{"formula": "Sr₂Ga₃Al₅", "sg": "#3", "case": "at a pressure of 2 GPa", "xc": "r2SCAN", "density of electronic states g(E) within roughly 0.2 eV on either side of the Fermi level [states/eV per atom]": 0.209}